First-principles data

formula	system	functional	remark	result
single-silanol-terminated (101) surface of α-cristobalite SiO2 with a hydroxyl density of 4.9 nm⁻²	etch step (*O)Si(OH)3 + H2O(g) → *OH + Si(OH)4(g) (H2O breaking the last Si-O back bond, with a neighbouring group of the surface as the proton's relay; once the site has reacted with 2 H2O), 1.63 nm² surface cell	r2SCAN+rVV10	-	slab HOMO energy vs. vacuum before the reaction step -8.26 eV; slab LUMO energy vs. vacuum before the reaction step -1.62 eV; Δμ⊥ per cell (initial surface → TS, outward positive) 0.08 e Å
amorphous Al2O3 with 7.2 OH per nm²	inhibitor layer of imidazole (bound by imidazole → imidazole*), 1.11 nm² cell, 0.9 molecules per nm²	r2SCAN+rVV10	one patch of a glass that a learned potential made; the slab has a lower form	slab highest occupied molecular orbital (HOMO) energy, E − E_vac -5.47 eV; E_LUMO of the slab relative to E_vac -0.88 eV
H-terminated Si(110) (one H per surface Si atom)	etch step (*Si)SiF3 + H2O(g) → *SiH + SiF3(OH)(g) (H2O breaking the last Si-Si back bond; once the site has reacted with 2 HF), 1.25 nm² surface cell	r2SCAN+rVV10	its k-points omit Γ, so the gap may be too wide; may include the relief of strain in an etched pit	slab HOMO energy vs. vacuum after reaction, with any gas-phase product removed -5.35 eV; slab LUMO energy vs. vacuum after reaction, with any gas-phase product removed -3.23 eV
amorphous HfO2 with 6.7 OH per nm²	inhibitor layer of phenylphosphonic acid (bound by PhPO3H2 + OH* → PC6H5O3* + H* + H2O), 1.19 nm² cell, 0.8 molecules per nm²	r2SCAN+rVV10	one patch of a glass that a learned potential made; the first product reacted further	slab highest occupied molecular orbital (HOMO) energy, E − E_vac -6.35 eV; E_LUMO of the slab relative to E_vac -1.93 eV
F-adsorbed Ge(100) (θ = 7.8 F/nm², clean starting surface: p(2×2), buckled dimers)	1.28 nm² surface cell	r2SCAN+rVV10	a rebuilt layer, which a real surface needn't reach; this method missed its lab check on level shifts	Ev of the slab relative to E_vac -6.93 eV; conduction band edge position of the slab vs. vacuum -5.63 eV
4H-SiC(0001) with a monolayer of OH (one on each top-layer Si)	etch step (*C)3Si(OH) + HF(g) → (*C)3SiF + H2O(g) (HF replacing OH), 0.98 nm² surface cell	r2SCAN+rVV10	on the hexagonally stacked one of this polytype's two terraces	slab HOMO energy vs. vacuum before the reaction step -5.79 eV; slab LUMO energy vs. vacuum before the reaction step -3.01 eV; slab HOMO energy vs. vacuum after reaction, with any gas-phase product removed -5.91 eV; slab LUMO energy vs. vacuum after reaction, with any gas-phase product removed -3.13 eV
initially bare anatase TiO2(101), after replacing 0.9 O per nm² by 2 Br each	1.16 nm² cell	r2SCAN+rVV10	-	Ev of the slab relative to E_vac -7.31 eV; conduction band edge position of the slab vs. vacuum -5.46 eV
H/Si0.5Ge0.5(100)-(2×1) at a coverage of one H on each dimer atom	etch step (*Ge)(*Si)Si(OH)2 + H2O(g) → (*Ge)Si(OH)3 + *SiH (H2O breaking the Si-Si back bond; once the site has reacted with 1 H2O), at the Si that starts bonded to O at 1.64, O at 1.65, Si at 2.36 and Ge at 2.41 Å, whose 2.36 Å bond breaks, 1.22 nm² cell	r2SCAN+rVV10	its k-points omit Γ, so the gap may be too wide; one random arrangement of the alloy	slab HOMO energy vs. vacuum before the reaction step -4.97 eV; slab LUMO energy vs. vacuum before the reaction step -3.26 eV
amorphous WO3 slab with a surface OH density of 4.1 per nm², modeling the native oxide on tungsten	full inhibitor layer of trimethoxy(propyl)silane (bound by Si(nPr)(OMe)3 + H* → SiC5H13O2* + CH4O), 1.46 nm² surface unit cell, packing density 2.0 molecules/nm²	r2SCAN+rVV10	one patch of a glass that a learned potential made	slab highest occupied molecular orbital (HOMO) energy, E − E_vac -6.50 eV; E_LUMO of the slab relative to E_vac -4.44 eV
NH2/NH-terminated β-Si3N4(0001) (6.0 and 6.0 nm⁻², respectively)	1.50 nm² surface cell	r2SCAN+rVV10	-	Ev of the slab relative to E_vac -4.25 eV; conduction band edge position of the slab vs. vacuum -0.52 eV
clean C(100)-(2×1) surface of diamond, with symmetric dimers, after uptake of 11.9 F atoms/nm²	1.01 nm² surface cell	r2SCAN+rVV10	r2SCAN+rVV10's magnetism here may be an artefact; this method missed its lab check on level shifts	Ev of the slab relative to E_vac -7.76 eV; conduction band edge position of the slab vs. vacuum -4.85 eV
bare InP(110)	reaction PH2C(CH3)3(g) → PHC(CH3)3* + H* (dissociative adsorption; PHC(CH3)3 goes to the In atom and H to the P atom) at two bonded surface atoms (bare In and bare P), 1.47 nm² supercell	r2SCAN+rVV10	its k-points omit Γ, so the gap may be too wide	slab HOMO energy vs. vacuum before reaction -5.61 eV; energy of the slab's lowest unoccupied state relative to the vacuum level before reaction -3.66 eV